Q: What does r2SCAN+U+rVV10 give for the (01-1) surface plane of triclinic Fe9Ca4O17 (P1, #1)?
A: The surface energy is 1.22 J/m².

Q: What does r²SCAN give for the (1-10) surface plane of triclinic ordered Ag2GaBSe0.125S3.875 (P1, #1)?
A: The surface energy is 0.36 J/m².

Task: estimate the r²SCAN result for Ag4Ir3Re(SO4)8 (P-1).
Answer: density 5.36 g/cm³, energy above competing phases 45 meV/atom and cohesive energy 4.32 eV/atom

Q: What does r²SCAN give for the (211) surface plane of tetragonal Ga5Rh (I4/mcm, #140)?
A: The surface energy is 0.95 J/m².

Q: What does r²SCAN give for TaGe2 (P6222) (no spin)?
A: The formation energy is -0.20 eV per atom.

Task: estimate the r2SCAN+U result for the (31-1) surface plane of monoclinic V3Ca2O8 (C2/m, #12).
Answer: adsorption energy of H on an anion -0.54 eV

Task: estimate the HSE06 result for cubic MgZrF6 (magnesium hexafluorozirconate) (Fm-3m, #225).
Answer: calculated least direct gap 9.15 eV

Task: estimate the r²SCAN result for the (310) surface plane of tetragonal AlGa2Ti2 (P4/m, #83).
Answer: work function 4.14 eV